DFT results

HSE06 with spin–orbit coupling predicts that holes in ZnTiF6 (R-3) has a S at carrier concentration 1e+18 cm⁻³ and T = 300 K of 769 uV/K, a S at carrier concentration 1e+19 cm⁻³ and T = 300 K of 570 uV/K, a S at carrier concentration 1e+20 cm⁻³ and T = 300 K of 373 uV/K and a S at carrier concentration 1e+21 cm⁻³ and T = 300 K of 184 uV/K.
HSE06 with spin–orbit coupling predicts that free holes in monoclinic Li$_{2}$Nb$_{4}$O$_{11}$ (C2/c, #15) has a S at carrier concentration 1e+18 cm⁻³ and T = 300 K of 626 uV/K, a S at carrier concentration 1e+19 cm⁻³ and T = 300 K of 429 uV/K, a S at carrier concentration 1e+20 cm⁻³ and T = 300 K of 248 uV/K and a S at carrier concentration 1e+21 cm⁻³ and T = 300 K of 121 uV/K.
HSE06 with spin–orbit coupling predicts that free holes in tetragonal MgBeSe$_{2}$ (I-42d, #122) has a S at carrier concentration 1e+18 cm⁻³ and T = 300 K of 519 uV/K, a S at carrier concentration 1e+19 cm⁻³ and T = 300 K of 327 uV/K, a S at carrier concentration 1e+20 cm⁻³ and T = 300 K of 161 uV/K and a S at carrier concentration 1e+21 cm⁻³ and T = 300 K of 55 uV/K.
HSE06 with spin–orbit coupling predicts that free holes in tetragonal Sn$_{3}$O$_{4}$ (P4$_{2}$/mbc, #135) has a S at carrier concentration 1e+18 cm⁻³ and T = 300 K of 628 uV/K, a S at carrier concentration 1e+19 cm⁻³ and T = 300 K of 430 uV/K, a S at carrier concentration 1e+20 cm⁻³ and T = 300 K of 240 uV/K and a S at carrier concentration 1e+21 cm⁻³ and T = 300 K of 84 uV/K.
r2SCAN with spin–orbit coupling predicts that n-type carriers in orthorhombic CuAlHfS$_{4}$ (Imma, #74) (remark: The undoped crystal's own electrons and holes change the coefficient by 10 μV/K or more up to 10¹⁸ per cm³ at 600 K and up to 10¹⁹ at 900 K, and the second set's often at heavier doping and lower temperature too. Those values hang on the gap, and on giving electrons and holes the same relaxation time. r2SCAN usually makes a gap too narrow. HSE06 gives these bands a gap of 1.08 eV) has a S at carrier concentration 1e+18 cm⁻³ and T = 300 K of -328 uV/K, a S at carrier concentration 1e+19 cm⁻³ and T = 300 K of -151 uV/K and a S at carrier concentration 1e+20 cm⁻³ and T = 300 K of -49 uV/K.
HSE06 with spin–orbit coupling predicts that n-type carriers in monoclinic Ba$_{2}$SiSe$_{4}$ (P2$_{1}$/m, #11) has a S at carrier concentration 1e+18 cm⁻³ and T = 300 K of -542 uV/K, a S at carrier concentration 1e+19 cm⁻³ and T = 300 K of -345 uV/K, a S at carrier concentration 1e+20 cm⁻³ and T = 300 K of -158 uV/K and a S at carrier concentration 1e+21 cm⁻³ and T = 300 K of -42 uV/K.
HSE06 with spin–orbit coupling gives n-type carriers in cubic BaTe (Pm-3m, #221) a S at carrier concentration 1e+18 cm⁻³ and T = 300 K of -447 uV/K, a S at carrier concentration 1e+19 cm⁻³ and T = 300 K of -253 uV/K, a S at carrier concentration 1e+20 cm⁻³ and T = 300 K of -93 uV/K and a S at carrier concentration 1e+21 cm⁻³ and T = 300 K of -36 uV/K.
HSE06 with spin–orbit coupling predicts that free holes in monoclinic Si$_{2}$TeSe$_{3}$ (Cm, #8) has a S at carrier concentration 1e+18 cm⁻³ and T = 300 K of 615 uV/K, a S at carrier concentration 1e+19 cm⁻³ and T = 300 K of 418 uV/K, a S at carrier concentration 1e+20 cm⁻³ and T = 300 K of 227 uV/K and a S at carrier concentration 1e+21 cm⁻³ and T = 300 K of 72 uV/K.
r2SCAN with spin–orbit coupling predicts that free holes in monoclinic Ag$_{2}$GeS$_{3}$ (Cc, #9) (remark: The undoped crystal's own electrons and holes change the coefficient by 10 μV/K or more up to 10¹⁹ per cm³ at 900 K, and the second set's often at heavier doping and lower temperature too. Those values, of which some even have their sign reversed, hang on the gap, and on giving electrons and holes the same relaxation time. r2SCAN usually makes a gap too narrow. HSE06 gives these bands a gap of 1.54 eV) has a S at carrier concentration 1e+18 cm⁻³ and T = 300 K of 640 uV/K, a S at carrier concentration 1e+19 cm⁻³ and T = 300 K of 444 uV/K, a S at carrier concentration 1e+20 cm⁻³ and T = 300 K of 258 uV/K and a S at carrier concentration 1e+21 cm⁻³ and T = 300 K of 94 uV/K.
r2SCAN with spin–orbit coupling predicts that free holes in tetragonal BeSe (P4$_{2}$/mnm, #136) has a S at carrier concentration 1e+18 cm⁻³ and T = 300 K of 495 uV/K, a S at carrier concentration 1e+19 cm⁻³ and T = 300 K of 302 uV/K, a S at carrier concentration 1e+20 cm⁻³ and T = 300 K of 140 uV/K and a S at carrier concentration 1e+21 cm⁻³ and T = 300 K of 44 uV/K.
HSE06 with spin–orbit coupling gives free holes in trigonal La$_{2}$GeI$_{2}$ (P-3m1, #164) a S at carrier concentration 1e+18 cm⁻³ and T = 300 K of 529 uV/K, a S at carrier concentration 1e+19 cm⁻³ and T = 300 K of 336 uV/K, a S at carrier concentration 1e+20 cm⁻³ and T = 300 K of 182 uV/K and a S at carrier concentration 1e+21 cm⁻³ and T = 300 K of 142 uV/K.
r2SCAN with spin–orbit coupling gives free holes in orthorhombic Cs$_{2}$CO$_{3}$ (Pnma, #62) (remark: The holes are so heavy that they may hop rather than move in bands, which the calculation assumes) a S at carrier concentration 1e+18 cm⁻³ and T = 300 K of 768 uV/K, a S at carrier concentration 1e+19 cm⁻³ and T = 300 K of 570 uV/K, a S at carrier concentration 1e+20 cm⁻³ and T = 300 K of 372 uV/K and a S at carrier concentration 1e+21 cm⁻³ and T = 300 K of 174 uV/K.